PtLi8 intermetallic [#139] by DFT (LDA) -> near-Fermi-level density of states (DOS, window half-width ≈ 0.2 eV) 0.404 states/eV per atom
sodium lithium tungsten fluoride NaLi2WF6 [#148] by MS1 (remark: doubtful: the average over energy may be far from the value at the Fermi level itself, and can even change the other way) -> near-Fermi-level density of states (DOS, window half-width ≈ 0.2 eV) 1.606 states/eV per atom
HfPo [F-43m] by DFT-PBEsol -> near-Fermi-level density of states (DOS, window half-width ≈ 0.2 eV) 1.918 states/eV per atom, energy relative to the NiAs-type phase 923.6 meV atom⁻¹
magnesium gold phosphide Mg2Au5P2 [#123] by vdW-DF3-opt2 -> near-Fermi-level density of states (DOS, window half-width ≈ 0.2 eV) 0.276 states/eV per atom
Ni2CuSn intermetallic [#225], shear strain of +3% between the [110] and [001] directions by hybrid DFT (HSE06) -> near-Fermi-level density of states (DOS, window half-width ≈ 0.2 eV) 0.368 states/eV per atom, Fermi-surface average of vF 9.066 10⁵ m/s, energy relative to the unstrained structure 3.539 meV atom⁻¹, shearing stress 2.932 GPa
Y2Ag intermetallic [#189], at a pressure of 4 GPa by DFT-PBEsol -> near-Fermi-level density of states (DOS, window half-width ≈ 0.2 eV) 0.745 states/eV per atom
manganese iron germanide MnFeGe [#59], at a pressure of 6 GPa by DFT-PBEsol -> near-Fermi-level density of states (DOS, window half-width ≈ 0.2 eV) 0.615 states/eV per atom, spin polarisation in the vicinity of the Fermi level -34.48 %, max. atomic spin moment ms 2.613 μ_B
niobium titanium nitride Nb3TiN3 [#71] by WC -> near-Fermi-level density of states (DOS, window half-width ≈ 0.2 eV) 0.473 states/eV per atom
IrPd3 [Pm-3m] by DFT-PBEsol -> near-Fermi-level density of states (DOS, window half-width ≈ 0.2 eV) 1.392 states/eV per atom
Mn2FeCo intermetallic [#38], under biaxial strain of +1% in the (001) plane by DFT (r2SCAN) -> near-Fermi-level density of states (DOS, window half-width ≈ 0.2 eV) 1.277 states/eV per atom, average in-plane stress (σxx + σyy)/2 (tensile > 0) 5.502 GPa
PtPd2Tl intermetallic [#123] by DFT (LDA) -> near-Fermi-level density of states (DOS, window half-width ≈ 0.2 eV) 0.869 states/eV per atom, Fermi-surface average of vF 3.408 10⁵ m/s
Hf5Fe4Ga intermetallic [#123] by DFT (LDA) -> near-Fermi-level density of states (DOS, window half-width ≈ 0.2 eV) 0.627 states/eV per atom, Voigt–Reuss–Hill shear modulus 55.33 GPa, Young's modulus (Voigt–Reuss–Hill average) 150.5 GPa, elastic stiffness c11 282.4 GPa, elastic stiffness c12 93.78 GPa, elastic stiffness c13 163.2 GPa
palladium tin bismuth antimonide PdSnBiSb [#6], at the lattice parameters of NiSnBiSb by DFT-PBEsol -> near-Fermi-level density of states (DOS, window half-width ≈ 0.2 eV) 0.466 states/eV per atom
erbium palladium arsenide ErPdAs2 [#129] by HISS (remark: not the ground state) -> near-Fermi-level density of states (DOS, window half-width ≈ 0.2 eV) 0.931 states/eV per atom, spin polarisation in the vicinity of the Fermi level -50.96 %, max. atomic spin moment ms 2.453 μ_B
Lu3Ru2Al intermetallic [#123] by DFT (r2SCAN) -> near-Fermi-level density of states (DOS, window half-width ≈ 0.2 eV) 0.516 states/eV per atom
hafnium sulfide Hf2S [#194] by r2SCAN+rVV10 (remark: doubtful) -> near-Fermi-level density of states (DOS, window half-width ≈ 0.2 eV) 0.421 states/eV per atom
AgZnBi [C2/m], +1.2% biaxial strain in the (010) plane by r2SCAN+SOC -> near-Fermi-level density of states (DOS, window half-width ≈ 0.2 eV) 0.270 states/eV per atom
tungsten tin selenide WSn2Se6 [#187] by TM -> near-Fermi-level density of states (DOS, window half-width ≈ 0.2 eV) 0.212 states/eV per atom
strontium iridium platinum silicide Sr2IrPtSi2 [#115], shear strain of +5.4% between the [100] and [001] directions by BLYP -> near-Fermi-level density of states (DOS, window half-width ≈ 0.2 eV) 0.391 states/eV per atom, energy relative to the unstrained structure 5.702 meV atom⁻¹, shearing stress 1.314 GPa
tantalum molybdenum carbide Ta3MoC4 [#166] by HSE03 -> near-Fermi-level density of states (DOS, window half-width ≈ 0.2 eV) 0.302 states/eV per atom
Mn5Fe intermetallic [#38] by DFT (r2SCAN) -> near-Fermi-level density of states (DOS, window half-width ≈ 0.2 eV) 1.192 states/eV per atom
Mg2NiAl [P63/mmc], +1.5% uniaxial strain along [1-100], other dimensions held by AM05 -> near-Fermi-level density of states (DOS, window half-width ≈ 0.2 eV) 0.357 states/eV per atom
Y3CuAg2Sn3 intermetallic [#189], at the lattice parameters of Y3CuAg2Al3 by DFT (LDA) -> near-Fermi-level density of states (DOS, window half-width ≈ 0.2 eV) 0.581 states/eV per atom
infinite-layer LaNiO2 by DFT (r2SCAN) -> near-Fermi-level density of states (DOS, window half-width ≈ 0.2 eV) 0.120 states/eV per atom, spin polarisation in the vicinity of the Fermi level 63.19 %, max. atomic spin moment ms 0.939 μ_B